With B2GP-PLYP-D3(BJ)//ωB97X-D3(BJ), we obtain for the gas-phase dissociative ionization e⁻ + Hf(OMe)4 → Hf(OMe)3 + OCH3⁺ (rearranged) + 2 e⁻ (remark: not checked against measurements) a thermochemical reaction threshold ΔE(0 K) of 12.34 eV.
Calculations on the gas-phase ion-pair formation e⁻ + GeHMeCl2 → GeHCl2⁻ + CH3⁺ + e⁻ with CCSD(T)//ωB97X-D3(BJ) (remark: not checked against measurements) yield a thermochemical reaction threshold ΔE(0 K) of 10.22 eV.
With PBE0-D3(BJ)//ωB97X-D3(BJ), we obtain for electron ionization of gaseous MgCl with loss of a neutral chlorine atom to leave Mg⁺ + 2e⁻ (remark: not checked against measurements) a thermochemical reaction threshold ΔE(0 K) of 10.87 eV.
Calculations on the ion-pair process e⁻ + GeH2(OH2) → [GeH2]⁻ + [H2O]⁺ + e⁻ (gas phase) with CCSD(T)//ωB97X-D3(BJ) (remark: not checked against measurements) yield a thermochemical reaction threshold ΔE(0 K) of 11.92 eV.
With r²SCAN-D4//ωB97X-D3(BJ), we obtain for the gas-phase dissociative ionization e⁻ + ZrCl2(OMe)2 → ZrCl2(OMe) + OCH3⁺ (rearranged) + 2 e⁻ (remark: not checked against measurements) a thermochemical reaction threshold ΔE(0 K) of 12.18 eV.
With ωB97M-V//ωB97X-D3(BJ), we obtain for the gas-phase dissociative electron attachment e⁻ + TiF3(NMe2) → TiF2(NMe2) + F⁻ (remark: not checked against measurements) a thermochemical reaction threshold ΔE(0 K) of 2.38 eV.
With r²SCAN-D4//ωB97X-D3(BJ), we obtain for the gas-phase dissociative electron attachment e⁻ + MoCl(OEt) → MoCl + OEt⁻ (remark: not checked against measurements) a thermochemical reaction threshold ΔE(0 K) of 1.96 eV.
With B2GP-PLYP-D3(BJ)//ωB97X-D3(BJ), we obtain for the gas-phase dissociative ionization e⁻ + WCp(CO)2(NO) → WCp(CO)2⁺ + NO + 2 e⁻ (remark: not checked against measurements; a ground state's spin is unsure; spin-contaminated) a thermochemical reaction threshold ΔE(0 K) of 11.51 eV.
With ωB97M-V//ωB97X-D3(BJ), we obtain for dissociative electron attachment to gas-phase MgS yielding S⁻ and Mg (remark: not checked against measurements) a thermochemical reaction threshold ΔE(0 K) of -0.16 eV.
With r²SCAN-D4//ωB97X-D3(BJ), we obtain for the gas-phase electron-impact dissociative ionization GeI3 + e⁻ → I⁺ + GeI2 + 2e⁻ (remark: not checked against measurements) a thermochemical reaction threshold ΔE(0 K) of 11.62 eV.
Calculations on the gas-phase dissociative electron attachment e⁻ + C2H6 → C2H5 + H⁻ (parent molecule: ethane) with r²SCAN-D4//ωB97X-D3(BJ) (remark: not checked against measurements) yield a thermochemical reaction threshold ΔE(0 K) of 3.37 eV.
Calculations on the gas-phase electron-impact dissociative ionization e + AlF(OH) → Al(OH)⁺ + F + 2e with ωB97M-V//ωB97X-D3(BJ) (remark: not checked against measurements) yield a thermochemical reaction threshold ΔE(0 K) of 13.48 eV.
With ωB97M-V//ωB97X-D3(BJ), we obtain for the gas-phase DEA channel Ga(GeH3)Cl2 + e⁻ → GaCl2 + GeH3⁻ (remark: not checked against measurements) a thermochemical reaction threshold ΔE(0 K) of 1.16 eV.
With CCSD(T)//ωB97X-D3(BJ), we obtain for the gas-phase electron-impact dissociative ionization AsO2Br + e⁻ → O⁺ + AsOBr + 2e⁻ (remark: not checked against measurements) a thermochemical reaction threshold ΔE(0 K) of 16.46 eV.
With CCSD(T)//ωB97X-D3(BJ), we obtain for the gas-phase dissociative electron attachment e⁻ + RhHCl2 → RhHCl + Cl⁻ (remark: not checked against measurements; a ground state's spin is unsure) a thermochemical reaction threshold ΔE(0 K) of -0.56 eV.
Calculations on the gas-phase dissociative electron attachment e⁻ + MoHCl → MoCl + H⁻ with ωB97M-V//ωB97X-D3(BJ) (remark: not checked against measurements) yield a thermochemical reaction threshold ΔE(0 K) of 1.71 eV.